Crystal  Space group  Method  Result
wolframite-type ScTaO4  P2/c  r2SCAN  surface oxygen vacancy formation energy 6.34 eV
trigonal Ba6PtTi5O18  P3m1, no. 156  r²SCAN, harmonic  r2SCAN frequency of the lowest optical mode at Γ (negative values denote imaginary frequencies) 43 cm⁻¹; r2SCAN maximum zone-center phonon frequency without the nonanalytic correction 789 cm⁻¹; r2SCAN frequency of the softest cell-doubling mode (imaginary shown as negative) 31 cm⁻¹; largest-magnitude imaginary frequency in the r2SCAN phonon spectrum (shown as negative, 0 if none) 0 cm⁻¹; maximum phonon frequency (r2SCAN) 789 cm⁻¹; r²SCAN mean phonon frequency 317 cm⁻¹